Formula, Symmetry, Case, Method, Remark, Result
pristine (11-20) facet of AlN, -, "reaction B(C2H5)3(g) → B(C2H5)2* + C2H5* (dissociative adsorption; B(C2H5)2 goes to the N atom and C2H5 to the Al atom) at two bonded surface atoms (bare Al and bare N), cell area 1.07 nm²", r2SCAN+rVV10, not checked against measurements, adsorption energy before reaction (negative if bound) -2.22 eV; reaction energy (from the separated reactants to the product) -2.11 eV
"bare θ-TaN(0001), ending in Ta", -, "surface Ta atom (bonded to H and 3 N; level with the adsorbate-free surface's top heavy atom; one of 2 alike) beside reacted hexafluoroacetylacetone (enol) (split into C5HF6O2 (on Ta) and H (on Ta)), coverage 1.12 per nm²", PBEsol ΔSCF on r2SCAN+rVV10 geometries, "its lab check passed, but had no case like this; the surface is metastable, as it has a lower form; its calibration, in a metal, may not carry over; other products may be lower", "core-level Ta 4f7/2 binding energy (from the Fermi level, calibrated to one measured line) 22.73 eV"
a-InZnO (In:Zn = 2:1), -, "O atom (bonded to 3 In; 3.64 Å from the defect) at an O vacancy holding one H (charge +1; as H on metal; the missing O was bonded to 3 In; nearest metals In at 2.0 Å, In at 2.3 Å, In at 3.4 Å, In at 3.6 Å and In at 3.8 Å)", r2SCAN, such values missed their lab check; a learned potential made the glass, quadrupole coupling C_Q of ¹⁷O 5.09 MHz; field-gradient asymmetry η 0.32
the gas-phase protolysis Ti(N(CH3)2)3Cp + HI → Ti(N(CH3)2)3I + CpH, -, -, r2SCAN-D4//ωB97X-D3(BJ), the same calculation in ωB97M-V missed its lab check on transition metals' reaction enthalpies, reaction enthalpy at 298 K -52.9 kJ/mol
the reactant complex of the gas-phase abstraction GeH4 + O → GeH3 + OH, -, triplet, PBE0-D3(BJ)//ωB97X-D3(BJ), not checked against measurements, enthalpy at 298 K relative to the separated reactants -2.5 kJ/mol
rhombohedral Bi2Se3, R-3m, interstitial Mn, r2SCAN+rVV10, -, Bader charge of the Mn atom (defect charge +2) 1.18 e
monoclinic HfO2, P21/c, "Lu on Hf's site next to Sn on Hf's site, charge 0, spin 1/2, about C1 symmetry", PBEsol on HSE06 geometries, -, net spin on all the Hf atoms -0.02 electrons; net spin on all the Lu atoms 0.02 electrons; net spin on all the O atoms 1.00 electrons; net spin on all the Sn atoms 0.00 electrons
monoclinic ZrO2, P21/c, "C on O's site next to C on O's site, charge +1, at a 3-fold site of O, C1 symmetry", PBEsol at r2SCAN's lattice, -, bond length C-C (at the defect) 1.301 Å
reaction Sc(N(CH3)2)3(g) + SiH4(g) → Sc(N(CH3)2)2(SiH3)(g) + HN(CH3)2(g), -, -, r2SCAN-D4//ωB97X-D3(BJ), not checked against measurements, reaction enthalpy at 298 K 91.7 kJ/mol
H_i near the a-Al2O3/a-Si3N4 interface, -, "distance to interface 2 = 2.3 Å, in a-Si3N4, CN(N) = 1 at q = +1, CN(Al) = 1 and CN(Si) = 1 at q = -1", HSE06, one site in one model; its depth differs with its charge; this method missed its lab check; includes rebonding, mass-weighted displacement ΔQ between the charge states (+1/-1) 11.0 amu^½ Å
Mo(110) whose terrace holds 5.4 Cl atoms per nm², -, "etch step *MoO2 + *Cl → MoO2Cl(g) (the Mo is an adatom, and takes Cl from the terrace), 1.12 nm² supercell", RPBE//r2SCAN+rVV10, not checked against measurements; a lower path may exist, activation barrier 0.26 eV
reaction Mo((CH3)3CN)2(N(CH3)2)* → Mo((CH3)3CN)2* + N(CH3)2* on Si-terminated Mo5Si3(110), -, -, rev-vdW-DF2, this method puts whole depositions too far uphill, reaction energy (each species adsorbed separately) -1.44 eV
GaP, "F-43m, #216", "substitutional B solute on the Ga site at a coherent (111) twin boundary, rotational twin, defect charge q = 0", r2SCAN (VASP), not checked against measurements; no larger than its uncertainty, "change in the fault energy per 1% of sites (of the Ga sites, estimated for a dilute random solution) 0.0 mJ/m²"
structurally amorphous Ru72Mo18N10, -, formed by rapid cooling of the melt, LDA on PBEsol geometries, a learned potential made the glass, density of states at the Fermi level 0.85 states/(eV atom)
Ru(acac)2(CO)2 adsorbed on Al/Ru-terminated RuAl(110), -, acac: acetylacetonate, rev-vdW-DF2, -, longest C-C bond length within the adsorbate 1.51 Å; longest Ru-O bond length within the adsorbate 2.13 Å; longest C-O bond length within the adsorbate 1.41 Å; C-H bond length within the adsorbate 1.20 Å; longest Ru-C bond length within the adsorbate 2.05 Å
H-terminated Si(100)-(2×1) (one H per dimer atom), -, "N atom (in C9H17N2Zr; bonded to 2 C and Zr; one of 2 alike) of the adsorbed product of the step Si-H* + ZrCp(NMe2)3 → Si-Zr(C5H5)(NMe2)2* + HNMe2, 0.85 nm⁻² coverage", PBEsol ΔSCF on r2SCAN+rVV10 geometries, not checked against measurements; the product may have lower forms, "core-level N 1s binding-energy shift (relative to N bonded to 2 C and Zr in gaseous ZrCp(NMe2)3, a mean over 3 such atoms) -0.07 eV"
a Ga vacancy with added H near the interface of amorphous HfO2 on amorphous InGa3Zn2O8, -, 3.0 Å into the amorphous InGa3Zn2O8 from interface 1, HSE06, one site in one model; the defect moves or rebonds away from this site; includes a wider rearrangement of the stack; the passivant doesn't stay bonded at the defect; an unsure charge correction; not checked against measurements, binding energy (positive if bound) relative to interstitial H 4.9 Å into the amorphous InGa3Zn2O8 (Fermi level at the VBM of amorphous InGa3Zn2O8) 0.07 eV
cubic GaAs, -, "vacancy–N complex (Vac_Ga–N_As), charge -1, C3v symmetry, local vibrational mode: the highest of 2, 2-fold degenerate", HSE06 at r2SCAN's lattice, the ground state's spin is unsure; the cell may be too small, "harmonic wavenumber (64-site cell, one k-point) 623 cm-1"
InAs, "F-43m, #216", "shear plane (111), shear direction [11-2], isotropic tension held at 2 GPa, remaining stresses relaxed, with the hydrostatically expanded crystal as the stress and strain reference", RPBE, -, true shear stress (at 42% shear strain) 3.75 GPa; true shear stress (at 45.5% shear strain) 3.71 GPa; true shear stress (at 49% shear strain) 3.59 GPa
HfC, "Fm-3m, #225", substitutional Y impurity at the Hf site (Y_Hf), RPBE on r2SCAN geometries, not checked against measurements, solution energy (against bulk Y and bulk Hf) 2.02 eV
supported Ti_2 cluster on hydroxylated α-Al2O3(0001) at a bridging-OH density of 15.3 nm⁻², -, "lowest-energy configuration found, surface reaction allowed", rev-vdW-DF2, "the same calculation in r2SCAN+rVV10 missed its lab check; it reacts with the surface, and a lower structure may well be missing", energy per atom relative to the bulk metal 0.41 eV; binding energy per atom against free atoms (positive if bound) 4.98 eV
H2* + Cl* → HCl* + H* on Ni/Si-terminated NiSi(111) with a Cl precoverage of 6.9 per nm², -, supercell area of 1.16 nm², rev-vdW-DF2, this method missed its lab check on clean surfaces' barriers, "energy of the transition state less that on the clean surface, both relative to the gas 0.55 eV"
amorphous 3:2:1 indium-gallium-zinc oxide, -, "O atom (of a hydroxyl; neighbours Ga at 1.88 Å (which has 4 O), Zn at 2.07 Å (5 O); H at 0.969 Å; 0.97 Å from the defect) at interstitial H (charge +1; as a hydroxyl; nearest metals Ga at 2.4 Å, Zn at 2.5 Å, Ga at 2.8 Å, Zn at 2.9 Å and Ga at 3.1 Å)", r2SCAN with a full core hole, such values missed their lab check; a learned potential made the glass, shift of the onset of the O K-edge absorption (relative to the same atom without the defect) 1.19 eV; shift of the centroid of the O K-edge absorption (relative to the same atom without the defect) 0.51 eV
a-GaZnO (Ga:Zn = 1:5), -, "Zn atom (neighbours O at 1.98, 2.05 and 2.16 Å; H at 1.67 Å; nearest metal Zn at 2.85 Å; 1.67 Å from the defect) at interstitial H (charge -1; as H on metal; nearest metals Zn at 1.7 Å, Zn at 1.7 Å, Zn at 2.2 Å, Zn at 2.8 Å and Zn at 3.4 Å)", r2SCAN, such values missed their lab check; a learned potential made the glass; usually not the lowest form at this charge, quadrupole coupling C_Q of ⁶⁷Zn -22.6 MHz; field-gradient asymmetry η 0.64